DFT results

PBEsol on HSE06 geometries run on bixbyite diindium trioxide, Hᵢ–C_O center, charge 0, spin 1/2, about C1 symmetry, nucleus: In with 5 O at 2.14 to 2.22 Å and 1 C at 2.40 Å, 2.4 Å from the atom with the most spin (remark: this charge is never the stable one) finished: NQCC of ¹¹⁵In = -97.4 MHz, net unpaired spin inside the atomic Voronoi polyhedron = 0.009 electrons